First-principles data

Within PBEsol, the (11-20) surface of GePb3C3Sn (space group P3m1) (3.9 Å film) is found to have a ⟨d_NN⟩ of 2.200 Å, a distance between the top and bottom atomic planes of the slab of 3.499 Å and a minimum interatomic distance of 2.076 Å.
Within PBE, the (010) surface of Cs2AgCuO2 (space group C2/m) (8.9 Å film) is found to have a ⟨d_NN⟩ of 2.227 Å, a distance between the top and bottom atomic planes of the slab of 5.817 Å and a minimum interatomic distance of 1.829 Å.
The (010) facet of monoclinic Al3 In1 N4 (space group Cm, #8) (4.8 Å film) was studied in PBEsol, where its ⟨d_NN⟩ equals 1.864 Å, its distance between the top and bottom atomic planes of the slab equals 3.498 Å and its minimum interatomic distance equals 1.799 Å.
The (001) surface of zabuyelite (Li2CO3) (space group C2/c) (8.4 Å film) was studied in PBEsol, where its ⟨d_NN⟩ equals 1.487 Å, its distance between the top and bottom atomic planes of the slab equals 5.979 Å and its minimum interatomic distance equals 1.284 Å.
A sheet of WMoTeS3 was studied in PBE, where its ⟨d_NN⟩ equals 2.462 Å, its z_max − z_min of the atomic positions equals 3.517 Å, its lattice constant a equals 3.282 Å, its cell length b equals 5.637 Å, its Te–neighbour distance averaged over the 3 closest atoms equals 2.739 Å and its S–neighbour distance averaged over the 3 closest atoms equals 2.422 Å.
Within PBEsol, the (11-20) facet of δ-tungsten mononitride (8.5 Å film) is found to have a ⟨d_NN⟩ of 2.120 Å, a distance between the top and bottom atomic planes of the slab of 6.966 Å and a minimum interatomic distance of 2.082 Å.
Within PBEsol, the (100) surface of AgO4I (space group I-42m) (13.0 Å film) is found to have a ⟨d_NN⟩ of 1.893 Å, a distance between the top and bottom atomic planes of the slab of 12.49 Å and a minimum interatomic distance of 1.804 Å.
The (110) surface of ZrCrRu2 (space group P4/mmm) (6.7 Å film) was studied in PBE, where its ⟨d_NN⟩ equals 2.606 Å, its distance between the top and bottom atomic planes of the slab equals 4.792 Å and its minimum interatomic distance equals 2.510 Å.